With DFT (r2SCAN), we obtain for the (010) surface plane of Ga₃P₂As (space group No. 9) (t_film = 5.8 Å) an ionization potential (IP) of 5.55 eV.
With r2SCAN-L, we obtain for the (11-20) surface of Na4AgI5 (space group R-3m) (8.9 Å film) an ionization potential (IP) of 5.42 eV.